Compound	System	Functional	Remark	Result
amorphous Al2O3 surface bearing 7.2 OH groups per nm²	reaction aniline → NHPh* + H* (by N-H scission), 1.11 nm² supercell	optB88-vdW//r²SCAN+rVV10	r2SCAN+rVV10 missed its lab check on barriers; one patch of a glass that a learned potential made; other bonds change too; the slab has a lower form	energy barrier with respect to the adsorbed state 1.37 eV; ETS relative to the separated reactants -0.15 eV
gas-phase reaction Ta(NtBu)(NEt2)3 + H2 → Ta(NtBu)H(NEt2)2 + HNEt2	-	r²SCAN-D4//PBE0-D3(BJ)	not checked against measurements	ΔH(298 K) of reaction 81.2 kJ mol⁻¹
Cu2O(100) with 5.6 bridging OH/nm² (model of native copper oxide)	reaction O-H* + MoCl5 → O-MoCl4* + HCl at a full inhibitor layer of (dimethylamino)trimethylsilane (bound by SiMe3(NMe2) + H* → SiC3H9* + C2H7N; 2.8 per nm²), 1.43 nm² supercell	r²SCAN+rVV10	an unconfirmed saddle	Bader charge of the reacting O atom at the transition state -1.01 e; Bader charge of the reacting H atom at the transition state 0.41 e; Bader charge of the reacting Mo atom at the transition state 2.07 e; Bader charge of the reacting Cl atom at the transition state -0.47 e
c-BN	interstitial chlorine (Cl_i) diffusion, path: the lowest for long-range travel, charge +1	HSE06	not checked against measurements	lowest principal value of the migration dipole tensor, P_saddle − ⟨P_ground⟩ with the ground state averaged over its orientations (positive when it dilates the lattice) -23.3 eV; middle eigenvalue of ΔP = P_saddle − ⟨P_ground state⟩, with ⟨ ⟩ the average over orientations (positive for lattice expansion) -9.3 eV; ΔP_max, largest principal elastic dipole of the transition state after subtracting the orientation-averaged ground-state dipole (positive for dilatation of the crystal) 22.4 eV
an O vacancy near the interface of amorphous SiO2 on β-Ga2O3(010)	0.8 Å into the β-Ga2O3 from interface 1, total charge +1, reaction: H in the O vacancy → the vacancy + H on a nearby anion	HSE06	one path at one site in one model; may include a change elsewhere in the stack; not checked against measurements	ETS − EIS 1.74 eV
HfO2	recoiling O atom, monoclinic baddeleyite structure, axes a < b < c, β = 99°, bonded to 3 Hf, 192-atom cell at 0 K, kicked along [0.79 -1 0.68], 33° from pointing at a bonded neighbour, on a line that passes 1.0 Å from the O atom 2.6 Å ahead	r²SCAN molecular dynamics	-	highest kinetic energy reached by any atom except the primary knock-on atom after a recoil of 29.7 eV 5.2 eV
(11-20)-cut slab of B4 (wurtzite, P63mc) ZnO with 6 cationic layers and vacuum on both sides	no adsorbates	r²SCAN+rVV10	not checked against measurements	cation-plane spacing d(1–2), numbered from the outermost plane, mean of top and bottom 1.327 Å; cation-plane spacing d(2–3), numbered from the outermost plane, mean of top and bottom 1.703 Å; cation-plane spacing d(3–4), numbered from the outermost plane, mean of top and bottom 1.557 Å
gaseous Ni(OAc)	name: (acetato)nickel	ωB97M-V//ωB97X-D3(BJ)	not checked against measurements; a ground state's spin is unsure	AEA 0.69 eV; vertical detachment energy of the anion 1.19 eV
hydroxylated m-ZrO2(-111) with 4.5 bridging OH/nm²	MoCl5 adsorbed on a full inhibitor layer of aniline (bound by aniline + OH* → C6H6N* + H2O; 2.3 per nm²), less one molecule per cell,, 1.33 nm² supercell	r²SCAN+rVV10	not checked against measurements; includes a rearrangement of the surface	adsorption energy for molecular (undissociated) adsorption, negative if favourable -2.70 eV
the gas-phase reaction Sc(acac)3 → Sc(acac)2(CH3) + CH3C(O)CHCO	acac: acetylacetonate	ωB97M-V//PBE0-D3(BJ)	not checked against measurements	enthalpy change for the reaction at 298 K 353.9 kJ mol⁻¹
the product complex of the gas-phase protolysis MoF6 + (CH3)2NNH2 → Mo(CH3N(CH3)NH)F5 + HF	singlet	PBE0-D3(BJ)//ωB97X-D3(BJ)	not checked against measurements	enthalpy relative to the separated reactants at 298 K -95.0 kJ mol⁻¹
nickel in place of aluminum at an asymmetric 52.2° Σ75 (3 -4 0)/(2 -11 10) grain boundary in NiAl with the CsCl structure	most stable configuration found, antisite areal density 6.5 nm⁻²	PBEsol + Landauer transport	the same calculation in r2SCAN missed its lab check on pure metals' clean boundaries; a lower structure may exist; may depend on the cell's size; may not be converged	specific resistance 0.841 fΩ m²; ⟨R⟩ for electrons impinging from the (3 -4 0) grain 46.3 %; ⟨R⟩ for electrons impinging from the (2 -11 10) grain 46.7 %; Landauer conductance per unit cross-sectional area 0.5530 ×10¹⁵ S/m²